Simulation summary

* TiVCSi (space group #160): MACE-MPA-0 (machine-learned potential) lowest zone-center optical phonon frequency (negative if imaginary) 159.8 cm⁻¹
* Zn4S3Se (space group Pm): Stillinger-Weber (force field) cell volume per atom 20.7 A^3/atom
* TiWCo4 (space group F-43m): EAM (force field) (remark: without LO-TO splitting) highest Γ-point phonon frequency 427 cm⁻¹
* RhHgPb4 (space group #97): PET-OMAD-S (machine-learned potential) C44 11.02 GPa, Poisson's ratio from the Hill-averaged bulk and shear moduli 0.392, polycrystalline P-wave velocity 2.614 km/s, shear sound speed (polycrystalline) 1.103 km/s, ΘD (elastic) 127.8 K
* Mo2FeB2 (space group #26): PBE a-axis length 3.154 angstrom, lattice parameter b 5.779 angstrom, c 5.752 angstrom
* CsPbI2Br perovskite (space group P4/mmm): r2SCAN computed minimum direct band gap 1.755 eV
* Al4AsSb3 (space group #160), +1% isotropic strain within the (0001) plane: PBEsol (remark: without LO-TO splitting) highest Γ-point phonon frequency 350 cm⁻¹
* ZrTi2CoSi4 (space group #25): PBEsol ρ_calc 5.115 g/cc, nearest-neighbor distance averaged over all atoms 2.444 angstrom, a-axis length 3.674 angstrom, lattice parameter b 6.871 angstrom, c 4.607 angstrom, Co-site bond length averaged over the 6 nearest neighbours 2.349 angstrom